According to DFT-r2SCAN, Ni2Si2TiV (space group No. 31) has a formation energy of -0.74 eV per atom.
According to r2SCAN+rVV10, Cl4PdTl2 (space group No. 123) has a formation energy of -1.02 eV per atom.
According to r2SCAN+rVV10, zinc-blende copper(I) chloride (space group No. 216) has a formation energy of -0.58 eV per atom. Experimentally, it has a formation enthalpy of -134.7 kJ/mol, or -0.698 eV/atom (zincblende, 298 K).
According to HSEsol, AgBr2 (space group No. 2) has a formation energy of -0.28 eV per atom.
According to DFT-r2SCAN, AlMnRh2 (space group No. 225) has a formation energy of -0.85 eV per atom.
According to DFT-PBE, rock-salt lutetium monotelluride (space group No. 225) has a formation energy of -1.04 eV per atom.
At the DFT-r2SCAN level, Ti7Fe9Al2 (space group P-3m1) shows a formation energy of -0.25 eV per atom.
According to r2SCAN+U, calcium ferrite (space group No. 11) has a formation energy of -2.15 eV per atom. When CaFe2O4 (Pnma) is measured, the formation enthalpy is -363.37 kcal/mol (298 K).
According to r2SCAN+rVV10, Mg2IrH5 (space group Cmcm) has a formation energy of -0.43 eV per atom.
According to DFT-r2SCAN, CaIn2Ir (space group No. 63) has a formation energy of -0.56 eV per atom.
At the DFT-r2SCAN level, NaAlSi2N4 (space group P21) shows a formation energy of -1.18 eV per atom.
According to r2SCAN+D4, BiAsI2Br4 (space group P-1) has a formation energy of -0.54 eV per atom.
At the DFT-PBE level, In3Mg (space group No. 194) shows a formation energy of -0.03 eV per atom.
According to DFT-r2SCAN, AuHfZnZr (space group No. 129) has a formation energy of -0.34 eV per atom.
According to DFT-r2SCAN, B2EuIr2 (space group No. 70) has a formation energy of -0.79 eV per atom.
According to r2SCAN+rVV10, Cl2LiTl (space group No. 186) has a formation energy of -1.59 eV per atom.